First-principles data

We ran optB86b-vdW on Pt4TiGa3Ge4 (space group P-43m) and found that its mean density of states in a window of roughly ±0.4 eV centred on EF is 0.378 states/eV per atom. When anti-NiAs-type MoH is calculated with r2SCAN-L, the mean density of states in a window of roughly ±0.4 eV centred on EF is 0.497 states/eV per atom. When InAl5N4Sb2 (space group R3) is calculated with r2SCAN+D3(BJ), the mean density of states in a window of roughly ±0.4 eV centred on EF is 0.051 states/eV per atom. We ran DFT-r2SCAN on Ru2Rh4In5Ga (space group I4mm) ([110] axis strained by +3%, remaining dimensions unchanged) and found that its mean density of states in a window of roughly ±0.4 eV centred on EF is 0.400 states/eV per atom, its E_strained − E_unstrained is 10.72 meV/atom and its uniaxial stress (+ tensile, − compressive) is 6.922 GPa. When LaCo2Si2 (space group Fmmm) is calculated with MS-PBEl, the mean density of states in a window of roughly ±0.4 eV centred on EF is 0.617 states/eV per atom. When CrMo2Co6Zn3 (space group Cmmm) (on the lattice of CrMo2Ir6Zn3) is calculated with DFT-HSE06, the mean density of states in a window of roughly ±0.4 eV centred on EF is 0.583 states/eV per atom. When ZrTiAgCu (space group P4mm) is calculated with rev-vdW-DF2, the mean density of states in a window of roughly ±0.4 eV centred on EF is 0.637 states/eV per atom. We ran DFT-r2SCAN on SrIrZnCd (space group Cm) and found that its mean density of states in a window of roughly ±0.4 eV centred on EF is 0.476 states/eV per atom, its maximum zone-centre vibrational frequency of the computational cell is 207.3 cm^-1 and its alloy formation enthalpy from the R3m parent compounds SrIrZn2 and SrIrCd2 is 63.03 meV/atom. We ran DFT-r2SCAN on TiNi2Al (space group I4/mmm) and found that its mean density of states in a window of roughly ±0.4 eV centred on EF is 0.740 states/eV per atom. When Ga4AlP2N2Sb (space group Imm2) is calculated with r2SCAN-L, the mean density of states in a window of roughly ±0.4 eV centred on EF is 0.093 states/eV per atom. When CaMg7 (space group P-6m2) is calculated with DFT (LDA), the mean density of states in a window of roughly ±0.4 eV centred on EF is 0.503 states/eV per atom. When SnPb2GeSe8 (space group P2/m) is calculated with r2SCAN+rVV10, the mean density of states in a window of roughly ±0.4 eV centred on EF is 0.390 states/eV per atom and the maximum zone-centre vibrational frequency of the computational cell is 225.5 cm^-1.